Computed values

With GGA-PBEsol, we obtain for InAl5(110) surface [P4/mmm] (4.2-Å-thick slab) (remark: doubtful) a D(E) averaged from about 0.2 eV below to about 0.2 eV above E_F of 0.544 states/eV per atom.
Calculations on the (100) surface of Ta4Cr [I4/m] (10.8 Å film) with GGA-PBEsol yield a D(E) averaged from about 0.2 eV below to about 0.2 eV above E_F of 1.127 states/eV per atom.
Calculations on MnRhTe(110) surface [F-43m] (4.3-Å-thick slab) with HSEsol yield a D(E) averaged from about 0.2 eV below to about 0.2 eV above E_F of 0.399 states/eV per atom, a spin polarisation of the electronic states near the Fermi level of 75.00 % and a maximum local spin moment of 4.260 Bohr magnetons.
With r2SCAN+rVV10, we obtain for a freestanding sheet of MnSeTe [P3m1] (1L) a D(E) averaged from about 0.2 eV below to about 0.2 eV above E_F of 0.344 states/eV per atom, a spin polarisation of the electronic states near the Fermi level of 75.30 % and a maximum local spin moment of 3.473 Bohr magnetons.
With DFT-LDA, we obtain for the (11-20) surface of Sc3GeS2 [P-3m1] (5.6 Å film) a D(E) averaged from about 0.2 eV below to about 0.2 eV above E_F of 0.805 states/eV per atom.
Calculations on a (11-20) film of PtFeO2 (about 8 Å thick (on the ordered crystal's own axes), with Co for the outermost Fe) with HSE (remark: doubtful: the cells may be in different spin or electronic states, so their differences needn't come from the stated change) yield a D(E) averaged from about 0.2 eV below to about 0.2 eV above E_F of 0.116 states/eV per atom and a spin polarisation of the electronic states near the Fermi level of 53.65 %.
With r²SCAN, we obtain for a (100) film of Ni2AuZn (about 8 Å thick (on the ordered crystal's own axes), with Ag for the outermost Au) (remark: doubtful: the cells may be in different spin or electronic states, so their differences needn't come from the stated change) a D(E) averaged from about 0.2 eV below to about 0.2 eV above E_F of 0.688 states/eV per atom.
Calculations on CaRhBi2 [P4/nmm] with r²SCAN yield a D(E) averaged from about 0.2 eV below to about 0.2 eV above E_F of 0.675 states/eV per atom.
With HSE12s, we obtain for LaRhGa(100) surface [P4/nmm] (8.6-Å-thick slab) a D(E) averaged from about 0.2 eV below to about 0.2 eV above E_F of 0.556 states/eV per atom.
Calculations on UPt(001) surface [Cmcm] (6.0-Å-thick slab) with BEEF-vdW yield a D(E) averaged from about 0.2 eV below to about 0.2 eV above E_F of 2.289 states/eV per atom, a spin polarisation of the electronic states near the Fermi level of 58.17 % and a maximum local spin moment of 2.185 Bohr magnetons.
With GGA-PBEsol, we obtain for VPd2Ag [P4/mmm] a D(E) averaged from about 0.2 eV below to about 0.2 eV above E_F of 0.927 states/eV per atom, an average v_F of 3.405 10⁵ m/s, an isotropic shear modulus μ (Hill approximation) of 67.57 GPa, a VRH Young's modulus of 180.0 GPa, a stiffness matrix element C11 of 301.6 GPa and a stiffness matrix element C12 of 95.50 GPa.
With GGA-PBEsol, we obtain for Au3In3Sn(0001) surface [R-3] (11.3-Å-thick slab) a D(E) averaged from about 0.2 eV below to about 0.2 eV above E_F of 0.501 states/eV per atom.
With mBEEF, we obtain for the (110) surface of Co3Ni2Si5 [P4/mmm] (7.9 Å film) a D(E) averaged from about 0.2 eV below to about 0.2 eV above E_F of 0.521 states/eV per atom.
With HSE, we obtain for the (100) surface of Pt5Cu [C2/m] (5.8 Å film) (remark: doubtful) a D(E) averaged from about 0.2 eV below to about 0.2 eV above E_F of 0.658 states/eV per atom.
With GGA-PBEsol, we obtain for the (001) surface of CoNi2Sn4 [C2/m] (10.0 Å film) a D(E) averaged from about 0.2 eV below to about 0.2 eV above E_F of 0.583 states/eV per atom.
Calculations on the (10-10) surface of Sc4Ni2ZnGa [R-3m] (3.9 Å film) with HSEsol yield a D(E) averaged from about 0.2 eV below to about 0.2 eV above E_F of 0.748 states/eV per atom.
With r2SCAN+rVV10, we obtain for Au2Cu3(0001) surface [R-3m] (3.6-Å-thick slab) (remark: doubtful: the k-mesh, or the interpolation on it, may be too coarse) a D(E) averaged from about 0.2 eV below to about 0.2 eV above E_F of 0.476 states/eV per atom.
Calculations on AsP [R-3m] with r2SCAN+D3(BJ) yield a D(E) averaged from about 0.2 eV below to about 0.2 eV above E_F of 0.101 states/eV per atom.
With vdW-DF3-opt1, we obtain for the (010) surface of Zr2Ti2C3 [C2/m] (4.8 Å film) a D(E) averaged from about 0.2 eV below to about 0.2 eV above E_F of 0.643 states/eV per atom.
Calculations on SrLa4Se5 [I4/mmm] with GGA-PBEsol yield a D(E) averaged from about 0.2 eV below to about 0.2 eV above E_F of 0.523 states/eV per atom.
With BLYP, we obtain for the (001) surface of Ti3Rh2Pt2 [C2/m] (18.8 Å film) a D(E) averaged from about 0.2 eV below to about 0.2 eV above E_F of 0.877 states/eV per atom.
Calculations on VMoSi [P-62m] with GGA-PBEsol yield a D(E) averaged from about 0.2 eV below to about 0.2 eV above E_F of 0.535 states/eV per atom, an isotropic shear modulus μ (Hill approximation) of 103.8 GPa, a VRH Young's modulus of 270.9 GPa, a stiffness matrix element C11 of 359.5 GPa, a stiffness matrix element C12 of 167.4 GPa and a stiffness matrix element C13 of 178.5 GPa.
Calculations on Mo3Cr(110) surface [P4/mmm] (6.5-Å-thick slab) with r²SCAN (remark: doubtful) yield a D(E) averaged from about 0.2 eV below to about 0.2 eV above E_F of 0.804 states/eV per atom.
Calculations on the (010) surface of Mg6InGa5 [C2/m] (12.9 Å film) with DFT-LDA (remark: doubtful) yield a D(E) averaged from about 0.2 eV below to about 0.2 eV above E_F of 0.401 states/eV per atom.